Computed values

At the HISS level, near-interface In_Al in an a-Al₂O₃/a-In₃GaZn₂O₈ stack (5-coordinated site (all O) in amorphous In₃GaZn₂O₈, 0.4 Å away from interface 1) (remark: one site in one model; shallow levels aren't counted) shows an equilibrium charge state over the entire bandgap of amorphous In₃GaZn₂O₈ of 0.00 e.
According to r²SCAN, near-interface Sn_In in an a-HfO₂/a-In₃GaZn₂O₈ stack (6-coordinated site (all O) in amorphous In₃GaZn₂O₈, 1.8 Å away from interface 2) (remark: one site in one model; shallow levels aren't counted) has an equilibrium charge state over the entire bandgap of amorphous In₃GaZn₂O₈ of 1 e.